| compound | space group | system | functional | remark | result |
|---|---|---|---|---|---|
| Al3 Ca1 Pd2 | No. 191 | r2SCAN structure | HSE06 hybrid DFT | - | product of bulk resistivity and electron mean free path for current along a, with constant mean free path 22.3 ×10⁻¹⁶ Ω m²; c-axis ρ₀λ figure of merit in the constant-mean-free-path approximation 13.6 ×10⁻¹⁶ Ω m²; ratio λ/⟨σ⟩ of mean free path to direction-averaged conductivity (constant λ) 18.4 ×10⁻¹⁶ Ω m² |
| corundum (alumina) | - | defect pair of Mg replacing Al and H in an interstitial position, charge +1, spin 1/2, about C1 symmetry, nucleus: Al with 6 O at 1.83 to 1.99 Å, 1.88 Å from the atom with the most spin | DD-PBE0 on HSE06 geometries | this charge is never the stable one | quadrupole coupling constant CQ(²⁷Al) -2.78 MHz; atomic spin population (Voronoi partitioning) -0.008 electrons |
| a shorted capacitor of tetragonal (P4mm) KNbO3 (001) between TiC(001) electrodes | - | 17 cation planes thick, ending in NbO2, rock-salt TiC strained to fit the film, abrupt single-domain model | RPBE on r2SCAN+rVV10 geometries | not checked against measurements; the electrode is strained by up to 8.1%; sensitive to the k-mesh; carriers spilled into the film in r2SCAN+rVV10, so barriers and fields reflect a pinned band edge, not the interface | normal component of the electric field within the film (negative if directed against the polarisation) -1.0 MV/cm |
| H–Si(111) (one Si–H bond per top-layer atom) | - | O atom (in OH; bonded to H, and to Si of the surface; one of 2 alike) of reacted H2O2 (split into 2 × OH (on Si)), coverage 0.87 per nm² | r2SCAN ΔSCF on r2SCAN+rVV10 geometries | other products may be lower | O 1s XPS binding energy referred to the vacuum level of the surface before adsorption and calibrated to a single measured peak 536.64 eV |
| pair of neutral Ar and Y atoms in vacuum | - | lowest electronic state found | scalar-relativistic r2SCAN | - | energy of the next electron configuration found above the lowest at 0.25 Å separation 0.44 eV; energy of the next electron configuration found above the lowest at 0.3 Å separation 0.32 eV; energy of the next electron configuration found above the lowest at 0.35 Å separation 0.50 eV; energy of the next electron configuration found above the lowest at 0.6 Å separation 0.81 eV; energy of the next electron configuration found above the lowest at 0.7 Å separation 0.05 eV; energy of the next electron configuration found above the lowest at 0.8 Å separation 0.52 eV |
| the gas-phase dissociative ionization e⁻ + SF4Br → SF4 + Br⁺ + 2 e⁻ | - | - | r2SCAN-D4//ωB97X-D3(BJ) | not checked against measurements; a species has a lower, rearranged form; the neutral has a lower form | reaction threshold energy from thermochemistry at 0 K 11.50 eV |
| OH-terminated amorphous SiO2 (4.1 OH nm⁻²) | - | (cyclopentadienyl)tris(dimethylamido)hafnium adsorbed on a full inhibitor layer of acetic acid (bound by AcOH + OH* → C2H3O2* + H2O; 3.4 per nm²), less one molecule per cell,, 1.45 nm² cell | transition-state theory on optB88-vdW//r2SCAN+rVV10 | not checked against measurements; one patch of a glass that a learned potential made; the slab has a lower form; with estimated vibrations | Arrhenius Ea for molecular desorption at 250 °C 1.10 eV; log10 of the rate constant for non-dissociative desorption in s⁻¹ at 150 °C 6.0; log10 of the rate constant for non-dissociative desorption in s⁻¹ at 250 °C 8.5; log10 of the rate constant for non-dissociative desorption in s⁻¹ at 350 °C 10.2 |
| Ti interstitial in a-Ti35Al15N50 | - | relaxed from the largest voids, mean over sites | RPBE on r2SCAN geometries | not checked against measurements; a learned potential made the glass; the glass settled further at some sites | dissolution energy relative to bulk Ti -0.90 eV |
| the reaction CHCCC* → CCC* + CH* on Al-terminated θ-CuAl2(001) | - | - | harmonic transition-state theory on r2SCAN+rVV10//rev-vdW-DF2 | the same calculation in rev-vdW-DF2 missed its lab check on barriers; the surface itself rearranges | log10 kf(200 °C) in s⁻¹ -5.3; log10 kf(300 °C) in s⁻¹ -2.1; log10 kf(400 °C) in s⁻¹ 0.2; log10(k_rev/s⁻¹) at 300 °C, per site at unit coverages -0.5 |
| Si(110) with H termination away from the reaction site | - | reaction GeH3* + H* → GeH2* + H2(g) (elimination from an adsorbed fragment; the group's H leaves with the other site's H) at two bonded surface atoms (Ge-GeH3 and Ge-H), 1.25 nm² cell | RPBE//r2SCAN+rVV10 | not checked against measurements; the path's product lies well above the lowest | overall reaction energy, products separated 1.40 eV; E_rxn, adsorbed final state, no desorption 1.43 eV; desorption energy E_des (gaseous product) -0.03 eV |
| In-Ga-Zn oxide (amorphous, 4:2:3 metal atomic ratio) | - | O atom (of a hydroxyl; neighbours Ga at 1.95 Å (which has 4 O), Zn at 2.02 Å (4 O), Zn at 2.25 Å (5 O); H at 0.979 Å; 0.98 Å from the defect) at interstitial H (charge -1; as a hydroxyl; nearest metals Ga at 2.3 Å, Zn at 2.5 Å, Zn at 2.5 Å, Zn at 2.5 Å and Ga at 2.6 Å) | LAK on r2SCAN geometries | such values missed their lab check; a learned potential made the glass; it may ionize in a larger cell; metals trap two of the electrons, and in HSE06 such forms are almost never as stable as charge +1; the sign means little, as η is near 1 | ¹⁷O NMR quadrupolar coupling parameter C_Q 4.74 MHz; quadrupolar asymmetry 0.97 |
| decomposition of chemisorbed or physisorbed SiHF to surface-bound SiH and F on Co/Si-terminated CoSi(100) | - | - | harmonic transition-state theory on rev-vdW-DF2 | this method missed its lab check on barriers | log10 kf(200 °C) in s⁻¹ 6.7; log10 kf(300 °C) in s⁻¹ 7.8; log10 kf(400 °C) in s⁻¹ 8.6; log10(k_rev/s⁻¹) at 300 °C, per site at unit coverages 9.7 |
| hydrogenated amorphous silicon, with 10% H (modelled as H12Si108) | - | one N2 molecule, at one cell's lowest site, centred 2.22 Å from the nearest atom of the undisturbed glass, closest contact N to H 2.42 Å | r2SCAN+rVV10 | not checked against measurements; a learned potential made the glass; for the intact gas, which may also react with the glass | E_sol (vs. free gas, < 0 if bound) 0.16 eV; solution-energy zero-point correction ΔE_ZPE 0.04 eV |
| H_i in a-In-Ga-Zn-O (In:Ga:Zn = 3:1:2) | - | - | HISS | a learned potential made the glass; leaves out levels buried in the valence band | standard deviation over sites of the occupied Kohn-Sham level of H, charge -1 0.21 eV |
| reaction between adsorbed cyclo[C(C(CH)(CH3))CHCHC(CH2)CHCH] and adsorbed O that yields adsorbed cyclo[C(C(C)(CH3))CHCHC(CH2)CHCH] and OH on Ru(10-11) | - | - | rev-vdW-DF2 | not checked against measurements | reaction energy E_rxn, non-interacting separate adsorbates 0.26 eV |
| gaseous SiMe3 | - | name: trimethylsilyl radical | PBE0-D3(BJ)//ωB97X-D3(BJ) | this method's mean absolute error is over its lab check's limit | EA_adiab 0.72 eV |
| pair of neutral Ne and Pt atoms in vacuum | - | lowest electronic state found, head-on collision, by centre-of-mass energy | scalar-relativistic LDA | not checked against measurements; lacks spin-orbit coupling, which matters here | distance of closest approach at 1 eV 1.842 Å; distance of closest approach at 3 eV 1.632 Å; distance of closest approach at 10 eV 1.413 Å; distance of closest approach at 30 eV 1.205 Å; distance of closest approach at 100 eV 0.963 Å |
| V_O defect in amorphous In-Ga-Zn oxide, In/Ga/Zn = 1/2/1 | - | mean over O sites bonded to 2 In + 2 Zn | r2SCAN meta-GGA | a learned potential made the glass; not checked against measurements | energy relative to the mean O site, charge state +2 0.15 eV |
| In-Ga-Zn oxide (amorphous, 1:1:2 metal atomic ratio) | - | Ga atom (bonded to 4 O; 3.59 Å from the defect) at an O vacancy holding one H (charge -1; as H on metal; the missing O was bonded to 3 In and 1 Zn; nearest metals Zn at 1.9 Å, In at 2.2 Å, In at 2.6 Å, In at 3.1 Å and Zn at 3.7 Å) | r2SCAN meta-GGA | not checked against measurements; a learned potential made the glass; metals trap two of the electrons, and in HSE06 such forms are almost never as stable as charge +1; includes a lasting rearrangement of the glass; without the cell's charged background, about 0.2 eV higher per unit of positive charge; with the core hole its sign may differ | initial-state gallium 1s core-electron binding energy minus its mean value in the film without defects -0.20 eV; Ga 1s binding energy shift without final-state effects, relative to the same atom in the absence of the defect -0.14 eV |
| amorphous In-Ga-Zn oxide (In:Ga:Zn = 1:1:4) | - | O atom (bonded to 1 In, 1 Ga and 1 Zn; 3.46 Å from the defect) at interstitial H (charge -1; as H on metal; nearest metals In at 1.8 Å, In at 2.0 Å, Zn at 3.0 Å, Zn at 3.0 Å and Zn at 3.2 Å) | LAK on r2SCAN geometries | such values missed their lab check; a learned potential made the glass; usually not the lowest form at this charge; includes a lasting rearrangement of the glass | ¹⁷O NMR quadrupolar coupling parameter C_Q 4.54 MHz |
| reaction TiCp2* → Ti(Cp)* + (Cp)* on Si-terminated C54-TiSi2(111) | - | - | harmonic transition-state theory on r2SCAN+rVV10//rev-vdW-DF2 | the same calculation in rev-vdW-DF2 missed its lab check on barriers; the surface itself rearranges; DFT didn't follow the whole path | log10(k_rev/s⁻¹) at 300 °C, per site at unit coverages -1.5 |
| baddeleyite (zirconia) | - | Ti replacing Zr, charge +1, spin 1/2, about C1 symmetry, nucleus: O with 1 Ti at 1.86 Å and 2 Zr at 2.19 to 2.24 Å, 2.61 Å from the atom with the most spin | HSE06 hybrid DFT | a lower, rearranged state exists | ¹⁷O hyperfine coupling (Axx + Ayy + Azz)/3 -13.7 MHz; anisotropic ¹⁷O hyperfine coupling constant b (A∥ = a + 2b) -13.2 MHz; e²qQ/h for ¹⁷O -1.94 MHz; η_EFG 0.85; atomic spin population (Voronoi partitioning) 0.079 electrons; site-projected net spin of s character (PAW sphere) 0.002 electrons |
| gas-phase reaction SiH2(AsH3) → SiH2 + AsH3 | - | - | ωB97M-V//PBE0-D3(BJ) | not checked against measurements; a species has a lower, rearranged form | DH_298 (bond dissociation enthalpy) 74.3 kJ/mol; reaction Gibbs energy, ΔrG, at T = 298 K and p = 1 bar 35 kJ/mol; reaction Gibbs energy, ΔrG, at T = 500 K and p = 1 bar 8 kJ/mol; reaction Gibbs energy, ΔrG, at T = 700 K and p = 1 bar -17 kJ/mol |
| amorphous Ga-Zn oxide (Ga:Zn = 2:1) | - | O atom (bonded to 3 Ga; 2.90 Å from the defect) at an O vacancy holding one H (charge -1; as H on metal; the missing O was bonded to 3 Ga; nearest metals Ga at 1.9 Å, Ga at 1.9 Å, Ga at 2.3 Å, Zn at 3.2 Å and Ga at 3.3 Å) | HSE06 on r2SCAN geometries | such values missed their lab check; a learned potential made the glass; metals trap two of the electrons, and in HSE06 such forms are almost never as stable as charge +1 | ¹⁷O NMR quadrupolar coupling parameter C_Q 5.62 MHz |
| organosilicate glass (SiCOH) with CH2 as a quarter of its bridges (modelled as Si32C16O48H32) | - | one Kr atom, at one cell's bottleneck, in a ring of 8 Si, 3 C and 5 O atoms, centred 1.83 Å from the nearest atom of the undisturbed glass, closest contact Kr to H 2.37 Å | PBE0-D3(BJ) on r2SCAN+rVV10 geometries | not checked against measurements; the glass is a bond-switching model | permeation activation energy EP (maximum along the most favorable pathway through the glass, measured from the free gas) 0.89 eV; migration barrier from the lowest-energy site to the highest saddle point on the most favorable path through the glass 1.18 eV |
| fluorine substituting for oxygen in amorphous indium gallium zinc oxide (In:Ga:Zn = 4:1:1) | - | charge +1, as a fluoride ion, with F bonded to In at 2.18 Å, Zn at 2.21 Å, Ga at 2.27 Å, In at 2.42 Å | r2SCAN meta-GGA | a learned potential made the glass | highest harmonic wavenumber of the defect with the host atoms frozen 355 cm^-1; net charge on that F (Bader partitioning) -0.81 e |
| CO adlayer on the Al-terminated Al3Ta (110) facet | - | 1.4 nm² cell | RPBE//rev-vdW-DF2 | not checked against measurements | mean adsorption energy (per adsorbate, negative for favorable adsorption) at a surface density of 12.9 nm⁻² -0.15 eV |
| Mo(110) (clean surface) | - | MoO2Cl2 adsorbed on a full inhibitor layer of 1,3-dimethylimidazol-2-ylidene (bound by IMe → C5H7N2* + ½ H2; 2.6 per nm²), 1.54 nm² cell, gas at 10 Pa | transition-state theory on rev-vdW-DF2//r2SCAN+rVV10 | not checked against measurements; the inhibitors move aside, over an unknown barrier; with estimated vibrations | log10 of the equilibrium fractional coverage of the molecular (non-dissociated) precursor state at 400 °C, ignoring its reactions -4.0 |
| gaseous Hf(OH)2 | - | name: dihydroxohafnium | CCSD(T)//ωB97X-D3(BJ) | not checked against measurements | vertical ionization potential 7.08 eV; first adiabatic ionization energy 6.73 eV; EA_adiab 0.15 eV; vertical detachment energy of the anion 0.31 eV |
| the gas-phase reaction W(CO)4 → W(CO)3 + CO | - | - | a collision-limit estimate on PBE0-D3(BJ) | not checked against measurements | log10 of an upper bound on the high-pressure rate constant in s⁻¹ at 200 °C -4.1; log10 of an upper bound on the high-pressure rate constant in s⁻¹ at 300 °C -0.3; log10 of an upper bound on the high-pressure rate constant in s⁻¹ at 400 °C 2.4 |
| gas-phase reaction Se(NHtBu)2 → Se(NHtBu) + NHtBu | - | - | a collision-limit estimate on ωB97M-V//PBE0-D3(BJ) | not checked against measurements | log10 of an upper bound on the high-pressure rate constant in s⁻¹ at 200 °C -1.6; log10 of an upper bound on the high-pressure rate constant in s⁻¹ at 300 °C 2.3; log10 of an upper bound on the high-pressure rate constant in s⁻¹ at 400 °C 5.1 |
| C2H6 adsorbed on an aluminum-terminated γ-TiAl(110) slab | - | - | RPBE//rev-vdW-DF2 | the same calculation in rev-vdW-DF2 missed its lab check | Ead (negative = bound) 0.07 eV; formation energy (reference species: CH4(g), H2(g)) 0.89 eV |